r²SCAN run on Na2Ba6Nb2O9(PO4)2 (space group P-3m1) finished: bulk over shear modulus = 1.80, longitudinal sound speed = 5.37 km/s, transverse sound speed = 3.03 km/s, mean sound speed = 3.37 km/s, Debye temperature = 409 K, minimum lattice thermal conductivity = 1.1 W/(m K)